Computed values

| compound | space group | system | functional | remark | result |
|---|---|---|---|---|---|
| gamma-TiAl | P4/mmm | (100) top surface, current in that plane and perpendicular to [010], single crystal with fully diffuse surfaces | r²SCAN + a Boltzmann size-effect model | not checked against measurements; its bulk resistivity comes from a calculation that missed its lab check | resistivity of a 5 nm wide square wire at 295 K 43.8 μΩ-cm; resistivity of a 10 nm wide square wire at 295 K 34.0 μΩ-cm; resistivity of a 20 nm wide square wire at 295 K 28.9 μΩ-cm |
| clean W(110) surface | - | C atom (bonded to 3 H and Si; one of 3 alike) of intact adsorbed SiMe3(OMe), adsorption density 0.88 nm⁻² | RPBE ΔSCF on r²SCAN+rVV10 geometries | its lab check passed, but had no case like this; the hole is probably overscreened in this small cell; a charge-transfer final state, so the main line may lie higher | C 1s BE (vs. E_F, one-point calibration to experiment) 285.25 eV |
| O vacancy with added H near the interface of amorphous Al2O3 on β-Ga2O3(-201) | - | distance from interface 1 into the amorphous Al2O3: 1.1 Å | HISS | one site in one model; a lower structure may be missing; the passivant doesn't stay bonded at the defect; a nearby site is lower; a lower state of another sort isn't counted; not checked against measurements | passivation reaction energy (negative if exothermic) exchanging atoms with H2 molecules (Fermi level at mid-gap of β-Ga2O3) -1.22 eV |
| Al2O3 (amorphous, OH-terminated, rearranged) with Cl substituted for OH at an areal density of 0.9 nm⁻² | - | 1.11 nm² surface cell | RPBE//r²SCAN+rVV10 | one patch of a glass that a learned potential made | vacuum-level shift ΔE_vac from the unmodified surface, with the slab-interior potential as reference 0.31 eV |
| tetragonal ZrTiAs | I4/mmm, No. 139 | r²SCAN geometry | DFT-r2SCAN | - | product of bulk resistivity and electron mean free path for current along a, with constant mean free path 13.1 ×10⁻¹⁶ Ω m²; (ρ₀λ)_c, constant mean free path 54.1 ×10⁻¹⁶ Ω m²; ρλ product (constant mean free path, from the direction-averaged conductivity) 17.6 ×10⁻¹⁶ Ω m² |
| surface reaction CH3N(C)CH2CN(CH)CH3_ads → CH3N(C)CH2C_ads + CH3NCH_ads over Ni(111) | - | - | harmonic transition-state theory on optB88-vdW//rev-vdW-DF2 | the same calculation in rev-vdW-DF2 missed its lab check on barriers | log10 of the forward rate constant in s⁻¹ at 200 °C 7.8; log10 of the forward rate constant in s⁻¹ at 300 °C 8.7; log10 of the forward rate constant in s⁻¹ at 400 °C 9.4; log10 of the reverse rate coefficient in s⁻¹ per surface site at 300 °C, for unit coverages of the reacting species 1.7 |
| gaseous As(NMe2) | - | name: (dimethylamido)arsenic | B2GP-PLYP-D3(BJ)//ωB97X-D3(BJ) | not checked against measurements | vertical electron detachment energy of the anion 0.79 eV |
| freestanding Hf0.5Zr0.5O2 membrane with (010) faces and 2 cation layers, derived from the antipolar orthorhombic Pbca polymorph | - | 10.0 x 5.2 x 5.1 Å reference cell for hkl, interleaved Hf and Zr planes, uncovered surfaces | r²SCAN on r²SCAN+rVV10 geometries | not checked against measurements; the film left that phase as it relaxed, and what it became depends on the search | surface excess energy per unit area relative to the parent crystal, averaged over both sides 1.373 J/m2; excess energy over the monoclinic bulk crystal (space group P21/c) 1128.3 meV per cation; abs. face-to-face vacuum-level offset 0.04 eV |
| Si | Fd-3m | C on Si's site at the coherent twin boundary on (111), charge 0 | r²SCAN (VASP) | - | relaxation volume Ω_rel in the bulk-like region distant from the fault -24.7 Å3 |
| an O vacancy near the interface of amorphous SiO2 on rutile SnO2(101) | - | 0.3 Å into the rutile SnO2 from interface 1, total charge +1, reaction: H in the O vacancy → the vacancy + H on a nearby anion | HISS | one path at one site in one model; not checked against measurements | barrier for the forward reaction 1.06 eV; reverse reaction barrier 0.03 eV; reaction energy 1.02 eV |
| polar dissociation of an isolated RuCl2(NH2) molecule to RuCl(NH2)⁺ and Cl⁻ by electron impact | - | - | B2GP-PLYP-D3(BJ)//ωB97X-D3(BJ) | not checked against measurements | thermochemical reaction threshold ΔE(0 K) 8.21 eV |
| amorphous InGaZnO4 of low density (5.53 g/cm³) | - | O atom (bonded to 3 In, 1 Ga and 1 Zn; to 2 In, 1 Ga and 1 Zn without the defect; 3.81 Å from the defect) at interstitial H (charge +1; as a hydroxyl; nearest metals Zn at 2.3 Å, Ga at 2.5 Å, In at 2.6 Å, Zn at 2.8 Å and In at 2.9 Å) | DFT-r2SCAN | not checked against measurements; a learned potential made the glass; without the cell's charged background, about 0.2 eV higher per unit of positive charge; with the core hole its sign may differ | O 1s binding energy shift without final-state effects, relative to the O average in the defect-free film 0.57 eV; initial-state chemical shift of the O 1s XPS binding energy from the same atom's defect-free value 0.60 eV |
| the reaction Rh(acac)(CO)2* → Rh(acac)(CO)* + CO* on Al/Rh-terminated RhAl(110) | - | acac: acetylacetonate | optB88-vdW//rev-vdW-DF2 | the same calculation in rev-vdW-DF2 missed its lab check | energy barrier for the surface reaction from the adsorbed initial state 0.46 eV; transition-state level on the energy profile, with the gas-phase reactant as zero -2.23 eV |
| gas-phase dissociative electron attachment e⁻ + InMe(CF3) → InMe + CF3⁻ | - | - | CCSD(T)//ωB97X-D3(BJ) | not checked against measurements | thermochemical reaction threshold ΔE(0 K) -0.63 eV |
| gas-phase dissociation Se(SiMe3)Cl → Se(SiMe3) + Cl | - | - | ωB97M-V//ωB97X-D3(BJ) | not checked against measurements | energy required to break the bond at T = 0 K 2.63 eV |
| amorphous Si2N2O with 1.7 NH2, 3.4 OH and 3.4 NH per nm² | - | reaction N-H* + GeH4 → N-GeH3* + H2, 1.18 nm² cell | optB88-vdW//r²SCAN+rVV10 | r2SCAN+rVV10 missed its lab check on barriers; its edge-sharing tetrahedra may be unusually reactive; one patch of a glass that a learned potential made; the slab has a lower form | surface reaction barrier starting from the adsorbed state 1.77 eV; transition-state level, with the zero of energy at the separated reactants 1.44 eV |
| gaseous Zn(NEt2)⁺ | - | triplet, cation of: (diethylamido)zinc | ωB97X-D3(BJ) | the ion is at best metastable | d(Zn–N) 2.065 Å |
| rutile TiO2 with 4 Al_Ti and 2 V_O per 12-f.u. cell | - | lowest arrangement found, stress-free, space group Pmma, the ideal rutile cell's axes a ≤ b | r²SCAN+rVV10 | this method missed its lab check; undoped rutile TiO2 comes out much too soft | soft-mode frequency (E ∥ a) 136 cm^-1; frequency of the soft mode polarized along b 136 cm^-1; soft-mode wavenumber along c 177 cm^-1; a-axis soft-mode contribution normalized to the a-axis ionic dielectric constant 0.11; soft-mode fraction of the ionic dielectric constant along b 0.11; ratio of the soft-mode dielectric strength to the ionic permittivity along c 0.39 |
| N occupying the oxygen site in amorphous 4:1:1 In-Ga-Zn oxide | - | mean over 3 sites with 4 In around the replaced O | DFT-HSE06 | a learned potential made the glass; not checked against measurements, and a related check on crystals missed; a single hole may be bound too weakly | effective electron–electron correlation energy U -0.10 eV |
| F-terminated m-HfO2(-111) (18.3 F nm⁻²) | - | ligand transfer F* + Si(CH3)4 → CH3* + SiF(CH3)3, which hands CH3 to a top Hf atom (originally bonded to 5 F and 3 O), 1.31 nm² surface cell | rev-vdW-DF2//r²SCAN+rVV10 | r2SCAN+rVV10 missed its lab check on barriers; a higher saddle may lie on the way; other bonds change too; the product has a lower form; the starting site has a lower form; the surface is metastable, as it has a lower form | overall barrier including desorption (largest rise from any state to a later one) 1.78 eV |
| wurtzite ZnO(0001) surface hydroxylated with 5.6 OH/nm² at bridging sites | - | reaction Hf(NMe2)4 → Hf(NMe2)3* + NMe2* (with further changes of bonds; Hf(NMe2)4 = tetrakis(dimethylamido)hafnium), 1.08 nm² supercell | r²SCAN+rVV10 | crowded by its periodic images; the polar slab has an unscreened field; the saddle may be that of another motion | Hf–O separation at the saddle point for the bond that forms 2.03 Å; N–Zn separation at the saddle point for the bond that forms 1.97 Å; Hf–N separation at the saddle point for the bond that breaks 3.26 Å; lower bound on the imaginary frequency of the transition state 114 cm^-1 |
| cubic ZrPt3 | - | r²SCAN geometry | LAK | - | ρ₀λ product (constant mean free path approximation) 64.3 ×10⁻¹⁶ Ω m² |
| isolated system of one neutral xenon atom and one neutral lutetium atom | - | lowest state found, impact parameter b = 0, vs. E_cm | scalar-relativistic PBE0 | not checked against measurements | closest-approach distance at 1 eV 2.667 Å; closest-approach distance at 3 eV 2.325 Å; closest-approach distance at 10 eV 1.959 Å; closest-approach distance at 30 eV 1.629 Å; closest-approach distance at 100 eV 1.284 Å; closest-approach distance at 300 eV 1.001 Å |
| amorphous SiO2 with 4.1 Si-CH3 per nm² | - | etch step (*O)3Si(CH3) + HF(g) + HF(g) → (*O)2SiF(CH3) + *OH + HF(g) (HF breaking the Si-O back bond, with a second HF as the proton's relay), at the Si that starts bonded to O at 1.62, O at 1.64, O at 1.67 and C at 1.85 Å, whose 1.62 Å bond breaks, 1.45 nm² cell | r²SCAN+rVV10 | one patch of a glass that a learned potential made; one site of one small amorphous model | change in zero-point energy from the adsorbed reactant to the transition state -0.06 eV; vibrational zero-point correction to the saddle-point energy relative to the infinitely separated reactants 0.10 eV; ΔZPE for co-adsorption of both molecules prior to reaction 0.15 eV |
| the gas-phase dissociation SiF3(StBu)⁺ → SiF2(StBu) + F⁺ | - | - | ωB97M-V//ωB97X-D3(BJ) | not checked against measurements | energy change on dissociation at 0 K 14.93 eV |
| Al(CH3)2Cl(ads) → Al(CH3)Cl(ads) + CH3(ads) on mixed-terminated (Al/Ni) NiAl(110) | - | - | harmonic transition-state theory on RPBE//rev-vdW-DF2 | - | log10 of the forward rate constant in s⁻¹ at 200 °C 9.2; log10 of the forward rate constant in s⁻¹ at 300 °C 9.8; log10 of the forward rate constant in s⁻¹ at 400 °C 10.2; log10 of the reverse rate coefficient in s⁻¹ per surface site at 300 °C, for unit coverages of the reacting species 11.3; log10 of the reaction probability per gas-surface collision at 300 °C -5.8 |
| gas-phase reaction Zn(OiPr)2 + NH3 → Zn(NH2)(OiPr) + iPrOH | - | - | CCSD(T)//PBE0-D3(BJ) | not checked against measurements | reaction enthalpy at 298 K 22.5 kJ mol⁻¹ |
| gas-phase ion-pair formation e⁻ + AlCl3(NHMe2) → AlCl2(NHMe2)⁺ + Cl⁻ + e⁻ | - | - | PBE0-D3(BJ)//ωB97X-D3(BJ) | not checked against measurements | thermochemical reaction threshold ΔE(0 K) 7.68 eV |
| Sb in place of one Al atom 4.0 Å below the Al-terminated Al3Ti(110) surface | - | - | BEEF-vdW on rescaled rev-vdW-DF2 geometries | the same calculation in rev-vdW-DF2 missed its lab check on pure metals | ΔE_sub (Sb from SbH3(g) − 3/2 H2(g), Al to Al(s)) -0.67 eV |
| 4H-SiC(0001) surface whose top silicon atoms each carry one chemisorbed OH | - | Si atom (in C3H9Si; bonded to 3 C, and to O of the surface) of the adsorbed product of the step O-H* + SiMe3(NMe2) → O-SiMe3* + HNMe2, adsorption density 1.02 nm⁻² | PBEsol ΔSCF on r²SCAN+rVV10 geometries | not checked against measurements; an idealized termination; the product may have lower forms | Si 2p3/2 binding energy shift with respect to Si bound to one N and 3 C in gaseous (dimethylamino)trimethylsilane -0.16 eV |
| gas-phase reaction PtI2 → PtI + I | - | - | PBE0-D3(BJ) | not checked against measurements; spin-orbit coupling is treated only roughly | reaction enthalpy at 298 K 245.4 kJ mol⁻¹; reaction entropy at 298 K and 1 bar 137 J/(mol K) |
| gaseous CBr3I | - | name: tribromoiodomethane | binary-encounter-Bethe (BEB) theory on Hartree-Fock orbitals with an ωB97M-V threshold | not checked against measurements | maximum total electron ionization cross section σ_max 18.4 Å²; energy of the electron-impact ionisation cross-section maximum 61 eV |